{"formula": "In2GaTe2Se", "sg": "Immm", "xc": "DFT-r2SCAN", "longest Ga–X distance (X = first-shell neighbor) [angstrom]": 3.054}
{"formula": "InGa2AlO6", "sg": "Cm", "case": "+1% uniaxial strain along [001]", "xc": "DFT-PBE", "longest Ga–X distance (X = first-shell neighbor) [angstrom]": 1.917, "⟨ε_⊥⟩ [%]": -0.339}
{"formula": "Sc4Ga3BN8", "sg": "Pm", "case": "at 6 GPa", "xc": "DFT-PBE", "longest Ga–X distance (X = first-shell neighbor) [angstrom]": 2.096, "relative change in volume ΔV/V_0 [%]": -3.933}
{"formula": "Ga8PAs6Sb", "sg": "Pmm2, orthorhombic", "case": "-2% equibiaxial strain in (001)", "xc": "DFT-PBEsol", "longest Ga–X distance (X = first-shell neighbor) [angstrom]": 2.571, "out-of-plane strain ε_⊥ for the (001) orientation [%]": 1.793}
{"formula": "InGa2P3", "sg": "Imm2", "case": "at 8 GPa", "xc": "DFT-PBEsol", "longest Ga–X distance (X = first-shell neighbor) [angstrom]": 2.304, "relative change in volume ΔV/V_0 [%]": -8.137}
{"formula": "Mg2Sc2AlGaO8", "sg": "Pm, monoclinic", "case": "uniaxial [100] strain of -0.8%", "xc": "DFT (LDA)", "longest Ga–X distance (X = first-shell neighbor) [angstrom]": 1.928, "⟨ε_⊥⟩ [%]": 0.274}
{"formula": "Ga2NAs", "sg": "Cm", "case": "-1% biaxial strain in the (001) plane", "xc": "DFT-r2SCAN", "longest Ga–X distance (X = first-shell neighbor) [angstrom]": 2.382, "out-of-plane strain ε_⊥ for the (001) orientation [%]": 0.816}
{"formula": "In2AuGaP4", "sg": "Pmm2", "xc": "DFT-PBEsol", "longest Ga–X distance (X = first-shell neighbor) [angstrom]": 2.391}
{"formula": "LiGaCl4", "sg": "C2/m, monoclinic", "case": "uniaxial [010] strain of -1.5%", "xc": "PBE+D3(BJ)", "longest Ga–X distance (X = first-shell neighbor) [angstrom]": 2.446, "⟨ε_⊥⟩ [%]": 0.347}
{"formula": "In2Ga3As5", "sg": "C2", "case": "-1.2% uniaxial strain along [100]", "xc": "DFT-PBEsol", "longest Ga–X distance (X = first-shell neighbor) [angstrom]": 2.465, "⟨ε_⊥⟩ [%]": 0.370}
{"formula": "In2GaAlN4", "sg": "Pm, monoclinic", "case": "uniaxial [001] strain of +2%", "xc": "DFT-PBEsol", "longest Ga–X distance (X = first-shell neighbor) [angstrom]": 2.069, "⟨ε_⊥⟩ [%]": -0.526}
{"formula": "ScGaAlN3", "sg": "Imm2", "case": "+1% biaxial strain in the (001) plane", "xc": "DFT-PBE", "longest Ga–X distance (X = first-shell neighbor) [angstrom]": 2.218, "out-of-plane strain ε_⊥ for the (001) orientation [%]": -0.407}